DFT results

rock-salt lanthanum monosulphide (space group Fm-3m), Se_S center, doped with 3.7% selenium / optB88-vdW / density of states N(E) averaged over approximately EF ± 0.4 eV 0.491 states/eV per atom
tetragonal calcium pernitride (space group I4/mmm), neutral v_N center, cell size N_atoms = 24 / r²SCAN+D3(BJ) / density of states N(E) averaged over approximately EF ± 0.4 eV 0.459 states/eV per atom
tetragonal Sr2TiRuO6 (strontium titanium ruthenium oxide) (space group I4/m) / LAK / density of states N(E) averaged over approximately EF ± 0.4 eV 0.199 states/eV per atom / near-EF spin polarization -99.15 % / highest spin moment of any atom 1.417 μB
ZrTiN2 (space group P4/mmm), O substituting for N (next to 4 Ti and 2 Zr), 25% O / AM05 / density of states N(E) averaged over approximately EF ± 0.4 eV 0.520 states/eV per atom
tetragonal CoNiSi4 (cobalt nickel silicide) (space group P4/mmm) / RPBE / density of states N(E) averaged over approximately EF ± 0.4 eV 0.190 states/eV per atom
tetragonal intermetallic NiCuAl2 (space group P4/mmm) / DFT-PBE / density of states N(E) averaged over approximately EF ± 0.4 eV 0.238 states/eV per atom
cubic MoSi (molybdenum silicide) (space group P213), Bi_Si center, doped with 25% bismuth / WC / density of states N(E) averaged over approximately EF ± 0.4 eV 0.604 states/eV per atom
CuSnO2 (space group P4/nmm) / DFT-PBEsol / density of states N(E) averaged over approximately EF ± 0.4 eV 0.323 states/eV per atom
cubic Co2FeSi (cobalt iron silicide) (space group Fm-3m) / r²SCAN+rVV10 (remark: doubtful) / density of states N(E) averaged over approximately EF ± 0.4 eV 0.283 states/eV per atom / near-EF spin polarization -1.48 %
NbWS4 (space group P-6m2), P substituting for S (next to 3 W), 2.78% P / optB88-vdW (remark: doubtful) / density of states N(E) averaged over approximately EF ± 0.4 eV 0.409 states/eV per atom
HfTi2N3 (space group I4/mmm) / DFT-PBE / density of states N(E) averaged over approximately EF ± 0.4 eV 0.381 states/eV per atom
Zr2AlC MAX phase, N_C center, 1/8 substitution / DFT-PBE / density of states N(E) averaged over approximately EF ± 0.4 eV 0.376 states/eV per atom
TaMoS3Te (space group P3m1), neutral Ta vacancy, 24-atom cell / r²SCAN+D3(BJ) / density of states N(E) averaged over approximately EF ± 0.4 eV 0.358 states/eV per atom
orthorhombic intermetallic MnFe2Pd4Ni5 (space group Pmm2) / DFT-r2SCAN / density of states N(E) averaged over approximately EF ± 0.4 eV 0.550 states/eV per atom / near-EF spin polarization -49.75 % / highest spin moment of any atom 3.773 μB
cubic NaPd3O4 (sodium palladium oxide) (space group Pm-3n) / RPBE (remark: doubtful) / density of states N(E) averaged over approximately EF ± 0.4 eV 0.504 states/eV per atom
tetragonal intermetallic WMoCuAl5 (space group P4/mmm), neutral Al_Cu center, cell size N_atoms = 32 / DFT-PBE (remark: doubtful) / density of states N(E) averaged over approximately EF ± 0.4 eV 0.242 states/eV per atom